{"compound": "V5Ga2C3", "space_group": "R-3m", "method": "LDA", "formation energy [eV/atom]": -0.61}
{"compound": "trigonal Ca2F2S", "space_group": "No. 164", "method": "r²SCAN", "volume per atom [Å3/atom]": 17.3}